| Formula | Symmetry | Case | Theory | Remark | Result |
|---|---|---|---|---|---|
| rhombohedral ordered Mg0.5Hg0.5O | R-3m | magnesium vacancy defect (VMg) | r2SCAN with HSE06 band edges | further charges may be stable | ε(−/2−) − Ev 1.63 eV; Ec − ε(−/2−) 1.58 eV |
| Mg0.489Zn0.511Se | F-43m | random alloy | r2SCAN+rVV10 | - | heat of mixing 13.9 meV atom⁻¹; interaction parameter Ω 0.111 eV per shared site; crystal density 4.27 g/cm³; deviation from Vegard's law, (V − V_Vegard)/V_Vegard 0.0 % |
| monoclinic Rb2GeS3 | C2/m | sulfur antisite on the germanium site (SGe) | HSE | - | ε(−/2−) − Ev 2.55 eV; Ec − ε(−/2−) 0.84 eV |
| tetragonal TlPrMo2O8 (thallium praseodymium molybdenum oxide) | P4/nnc | (2 0 1) slab, outermost layer O (out of Mo2O2), subsurface O, a half layer of Mo2O2, O, TlPrO2, O, O, Mo2O (out of Mo2O2) and O | r²SCAN | 4f levels left out | azimuthally averaged tensile surface stress 0.9 N/m |